DFT (PBE) predicts that strontium plumbate (P3m1) (remark: doubtful) has an electronic DOS in a window of about ±0.2 eV centered on the Fermi energy of 0.060 states/eV per atom.

DFT-LDA predicts that BiGaPSb (Pmm2) has an electronic DOS in a window of about ±0.2 eV centered on the Fermi energy of 0.372 states/eV per atom and an average Fermi velocity of 5.700 10⁵ m/s.

PBE+D3(BJ) gives WNbS₄ (P-6m2) an electronic DOS in a window of about ±0.2 eV centered on the Fermi energy of 0.422 states/eV per atom.

DFT (PBEsol) gives TaNbN₂ (P-6m2) (under biaxial strain of -1.5% in the (0001) plane) an electronic DOS in a window of about ±0.2 eV centered on the Fermi energy of 0.178 states/eV per atom, an average Fermi velocity of 4.342 10⁵ m/s, an energy relative to the unstrained structure of 12.11 meV per atom and an average in-plane stress (σ_xx + σ_yy)/2 (tensile > 0) of -12.36 GPa.

PBE+D4 gives phosphorus (Cmce) (under biaxial strain of +2.4% in the (010) plane) an electronic DOS in a window of about ±0.2 eV centered on the Fermi energy of 0.037 states/eV per atom, an energy relative to the unstrained structure of 10.32 meV per atom and an average in-plane stress (σ_xx + σ_yy)/2 (tensile > 0) of 3.566 GPa.

DFT (PBEsol) predicts that Ir₂Pd (I4/mmm) (under biaxial strain of -1.6% in the (001) plane) has an electronic DOS in a window of about ±0.2 eV centered on the Fermi energy of 1.237 states/eV per atom, an average Fermi velocity of 4.131 10⁵ m/s and an average in-plane stress (σ_xx + σ_yy)/2 (tensile > 0) of -8.319 GPa.

r2SCAN meta-GGA predicts that GeSi₃C₆ (Cm) (under biaxial strain of -1.2% in the (010) plane) has an electronic DOS in a window of about ±0.2 eV centered on the Fermi energy of 0.062 states/eV per atom, an energy relative to the unstrained structure of 4.146 meV per atom and an average in-plane stress (σ_xx + σ_yy)/2 (tensile > 0) of -6.126 GPa.

r2SCAN meta-GGA gives VNb₃N₄ (R-3m) (P = 16 GPa) an electronic DOS in a window of about ±0.2 eV centered on the Fermi energy of 0.553 states/eV per atom.